Simulation summary

## adsorbate-free Ta (110) facet, surface Ta atom (bonded to 10 Ta, and to 2 O of the adsorbate; 0.1 Å above the adsorbate-free surface's top heavy atom) beside intact adsorbed HCOOH, surface coverage 0.81 nm⁻²
r2SCAN+rVV10 results
shortest bond length Ta-Ta: 2.80 Å
longest bond length Ta-Ta: 3.41 Å
shortest bond length Ta-O (to the adsorbate): 2.23 Å
longest bond length Ta-O (to the adsorbate): 2.45 Å